Simulation summary

Formula & Case & Theory & Remark & Result \\
\hline
gas-phase reaction SiCl(CH3)3 + Si(OH)2(OSiH3)2 → Si(CH3)3(OSi(OH)(OSiH3)2) + HCl & second reactant: a molecular model of a geminal silanol; surface modeled: silica & PBE0-D3(BJ)//ωB97X-D3(BJ) & not checked against measurements & reaction enthalpy at 298 K -14.5 kJ/mol \\
N-for-O substitution in amorphous In-Zn oxide with 1 In to every 3 Zn & - & hybrid DFT (HSE06) & a learned potential made the glass; not checked against measurements, and a related check on crystals missed & standard deviation over sites of the transition level (+1/-1) 0.32 eV; standard deviation over sites of the transition level above valence band (+1/-1) 0.34 eV \\